First-principles data

At the rVV10 level, a Br(Se) center (site 2 of 4) in In5Ga3Se4S4 (No. 1) (1 in 8) (remark: doubtful) shows a total magnetization of the cell of 0.333 μ_B and a highest spin magnetic moment among all atomic sites of 0.037 μ_B.

According to DD-r²SCANH, a V(Ba)^× center in double perovskite Ba2LuBiO6 (30-atom cell) has a total magnetization of the cell of 2 μ_B.

At the r²SCAN+rVV10 level, a Mg(Li) center (site 2 of 2) in Li2CaPbCl6 (No. 146) (1 in 8) shows a total magnetization of the cell of 1 μ_B and a highest spin magnetic moment among all atomic sites of 0.345 μ_B.

At the AM05 level, a V(H)^× center in KCuH2 (No. 122) (32-atom cell) shows a total magnetization of the cell of 0.926 μ_B and a highest spin magnetic moment among all atomic sites of 0.179 μ_B.